Computed values

At the r2SCAN level, orthorhombic Ge2LaRh (Immm) shows an ε1 at 633 nm of 6.2 and an imaginary permittivity ε″ at 633 nm of 16.
At the r2SCAN level, tetragonal Mo2Ni (I4/mmm) shows an ε1 at 633 nm of -5.7 and an imaginary permittivity ε″ at 633 nm of 35.
According to r2SCAN, LaOs2 (P63/mmc) has an ε1 at 633 nm of -4.9 and an imaginary permittivity ε″ at 633 nm of 34.
According to r2SCAN, orthorhombic AgBa3 (Immm) has an ε1 at 633 nm of -2.6 and an imaginary permittivity ε″ at 633 nm of 8.9.
At the r2SCAN level, tetragonal Ca2Ga4GePt3 (P-4m2) shows an ε1 at 633 nm of -11 and an imaginary permittivity ε″ at 633 nm of 19.
At the r2SCAN level, Sr2Au3ZnAl4 (P-4m2) shows an ε1 at 633 nm of -10 and an imaginary permittivity ε″ at 633 nm of 16.
According to r2SCAN, cubic CuMgPdPt (F-43m) has an ε1 at 633 nm of -8.6 and an imaginary permittivity ε″ at 633 nm of 18.
At the r2SCAN level, tetragonal Ag3Al4Ca2Zn (P-4m2) shows an ε1 at 633 nm of -9.9 and an imaginary permittivity ε″ at 633 nm of 13.